According to DFT (PBE), BaSc2ZrS4 (C2/m) has a volume of 22.4 Å³ per atom. At the r2SCAN+rVV10 level, GeSi2 (#119) shows a volume of 20.8 Å³ per atom. According to DFT (PBEsol), AlBN2 (#156) has a mean electron mass of 0.91 electron masses. According to r2SCAN meta-GGA, Pd3Ag2CuSn2 (Pmm2) has a volume of 16.5 Å³ per atom. At the DFT (PBE) level, GaIn2LuO6 (#146) shows a theoretical smallest direct gap of 2.602 eV. At the DFT (PBEsol) level, Au3CsIN (#156) shows a volume of 31.3 Å³ per atom. According to r2SCAN meta-GGA, Pb2S6SnZr (#8) has a density of 4.882 g/cm³, a mean distance to the nearest neighbour of 2.480 Å, a lattice constant a of 12.26 Å, a lattice constant b of 8.712 Å, a lattice constant c of 5.221 Å and a β of the conventional cell of 94.83 °. At the MACE-MPA-0 (machine-learned potential) level, Hf2KO6Ru (#12) shows an energy of formation of -2.51 eV per atom. At the DFT (PBEsol) level, Hf4N5Nb (#139) ((001)-plane biaxial strain: +4.5%, cell clamped out of plane) shows a theoretical band gap of 0.00 eV. At the SCAN level, Bi2BrLaO4 (#123) (remark: doubtful: it includes the strain energy of another functional's geometry) shows an energy of formation of -2.11 eV per atom. At the revTPSS level, BN2Sc (#156) shows a hole mass (harmonic mean over directions) of 1.125 m_e. According to DFT (PBEsol), GaAlN2 (Pm) (-1.2% biaxial strain in the (010) plane) has a longest distance from Ga to its first shell of neighbours of 1.945 Å and a strain normal to the (010) plane of 0.819 %.